Calculated properties

In-Ga-Zn oxide (amorphous, 5:1:3 metal atomic ratio), O atom (bonded to 3 In and 1 Ga; 2.50 Å from the defect) at interstitial H (charge -1; as H on metal; nearest metals In at 1.9 Å, In at 2.1 Å, Ga at 2.2 Å, Zn at 3.0 Å and Zn at 3.1 Å) | HSE06 on r²SCAN geometries (remark: such values missed their lab check; a learned potential made the glass; usually not the lowest form at this charge) | C_Q(¹⁷O): 2.43 MHz
amorphous In-Zn oxide (In:Zn = 5:1), O atom (bonded to 3 In at 2.07 to 2.11 Å), defect-free, quenched sample 1 | LAK on r²SCAN geometries (remark: such values missed their lab check; a learned potential made the glass) | C_Q(¹⁷O): 7.53 MHz
amorphous In-Zn-O with In:Zn = 1:1, O atom (neighbours Zn at 2.07 Å (which has 4 O), In at 2.13 Å (5 O), In at 2.14 Å (5 O), In at 2.14 Å (5 O); 2.26 Å from the defect) at an O vacancy (charge +2; the missing O was bonded to 4 In; nearest metals In at 2.3 Å, In at 2.3 Å, In at 2.3 Å, In at 2.5 Å and In at 3.3 Å) | DFT (r2SCAN) (remark: such values missed their lab check; a learned potential made the glass; the structure isn't a minimum in HSE06; includes a lasting rearrangement of the glass; the sign means little, as η is near 1) | C_Q(¹⁷O): 2.01 MHz | EFG asymmetry parameter η: 0.93
In-Ga-Zn oxide (amorphous, 3:1:2 metal atomic ratio), O atom (bonded to 1 In, 1 Ga and 1 Zn at 1.81 to 2.22 Å), defect-free, melt-quenched sample 5 | LAK on r²SCAN geometries (remark: such values missed their lab check; a learned potential made the glass; the sign means little, as η is near 1) | C_Q(¹⁷O): -3.26 MHz
amorphous InGaZnO4 quenched at 3 K/ps, O atom (bonded to 2 Ga and 2 Zn; 3.27 Å from the defect) at an O vacancy holding one H (charge -1; as H on metal; the missing O was bonded to 2 In, 1 Ga and 1 Zn; nearest metals In at 1.3 Å, In at 2.1 Å, Ga at 2.3 Å, Zn at 2.7 Å and Ga at 3.4 Å) | HSE06 on r²SCAN geometries (remark: such values missed their lab check; a learned potential made the glass; metals trap two of the electrons, and in HSE06 such forms are almost never as stable as charge +1) | C_Q(¹⁷O): 2.75 MHz
amorphous In-Ga oxide (In:Ga = 3:1), O atom (bonded to 3 In at 2.04 Å), defect-free, quenched sample 1 | DFT (r2SCAN) (remark: such values missed their lab check; a learned potential made the glass) | C_Q(¹⁷O): 4.75 MHz | EFG asymmetry parameter η: 0.56
In-Ga-Zn oxide (amorphous, 4:1:1 metal atomic ratio), O atom (bonded to 2 In and 1 Ga at 1.86 to 2.13 Å), defect-free, melt-quenched sample 1 | LAK on r²SCAN geometries (remark: such values missed their lab check; a learned potential made the glass) | C_Q(¹⁷O): 3.14 MHz
non-crystalline In2O3, O atom (bonded to 3 In at 2.02 to 2.22 Å), defect-free, melt-quenched sample 1 | LAK on r²SCAN geometries (remark: such values missed their lab check; a learned potential made the glass; the sign means little, as η is near 1) | C_Q(¹⁷O): -4.23 MHz